Calculated properties

With r2SCAN+rVV10, we obtain for Ba3Au4Sb4 [#12] a rigidity modulus of 26 GPa and a Young's modulus of 68 GPa.
Calculations on Ba3MoO6 [#14] with DFT (r2SCAN) yield a rigidity modulus of 30 GPa and a Young's modulus of 83 GPa.